compound  space group  system  method  remark  calculated band gap [eV]  expt.
AuMgBi  F-43m  at 3 GPa  HSE  -  0.00  -
magnesium tin telluride (MgSnTe2)  P3m1  -  revM06  -  3.06  -
CaPdSb2O6  R3  at the lattice parameters of CaPdBi2O6  HSE  -  2.01  -
hafnium indium gallium carbide (Hf4InGaC2)  P-6m2  -  r²SCAN-L  -  0.00  -
gallium aluminum phosphide (GaAl2P3)  P3m1  [0001] axis strained uniaxially by -1.6%  GGA-PBEsol  -  1.31  -
Rb4AuBr3  Cmmm  -  DD-PBE0+SOC  -  5.08  -
NaAgCdGeSe4  I-4  [100] axis strained uniaxially by +0.5%  LDA  -  0.66  -
BaHfAs2O8  C2/m  -  r²SCAN+D3(BJ)-ATM  -  4.91  -
RbBrF2  P6_3/mmc  -  rSCAN  -  3.31  -
BaSrTiSe4  P21/m  -  GLLB-SC  -  2.99  -
BCl3  P6_3/m  2 GPa  HSE06+D3  -  5.85  -
SbRh3  Pm-3m  -1.2% (001) biaxial strain  PBEsol+DMFT  -  0.00  -
Al4N2PAs  I-4  -  PBE0  -  2.64  -
magnesium yttrium niobium oxide (Mg2YNbO6)  R3  -  B1WC  -  5.27  -
TiNbAgAl5  P4/mmm  on the lattice of TiNbCuAl5  vdW-DF-C09  -  0.00  -
scandium chromium nitride (Sc2CrN3)  I4/mmm  -  GGA-PBEsol  not the ground state  0.00  -
AcSBr  P4/nmm  -2.4% uniaxial strain along [001]  HSE  -  4.17  -
rubidium barium tantalum oxide (RbBa2TaO5)  Immm  -  mBEEF  -  3.94  -
ZrTi3C2S2  P3m1  -  HSE12s  -  0.00  -
GeSi3  C2/m  -  HSE  -  1.06  -
potassium thallium bromide (K3TlBr4)  Pm-3m  -  HSE  -  3.74  -
Al4P2AsSb  Amm2  -  HSE  -  1.09  -
RbMgSb  P4/nmm  at 1 GPa  WC  -  1.11  -
Ba3SSe2  P-3m1  -  PBE0  -  3.51  -
BeCd2S2Se  Imm2  -  HSE  -  2.26  -
rock-salt CaSe  -  -  HSE  -  3.04  band gap 3.85 eV (NaCl structure, 2 K, indirect, X-Gamma)
Mg4ZnGa intermetallic  I422  -  GGA-PBEsol  -  0.00  -
yttrium oxide (YO2)  C2/m  -  HSE  -  5.76  -
BaPbSO6  P312  -  HSE  -  3.14  -
SrCdS2O8  R-3  -  RS-DDH  -  8.25  -
Sn4SSe2Te  R3m  -  r²SCAN+SOC  -  0.18  -
Pt5Al3  Cmmm  -  optB86b-vdW  -  0.00  -